With rev-vdW-DF2, we obtain for Ru(cyclo[C(C(CH3)2)CHCHC(CH3)CHCH]) adsorbed on Ru(0001) a shortest bond from adsorbate Ru to surface Ru of 2.38 Å, a d_min(C–Ru), adsorbate C to surface Ru of 2.14 Å, a longest C-C bond length in the adsorbate of 1.53 Å and a Ru-C bond length of the adsorbed species of 2.14 Å.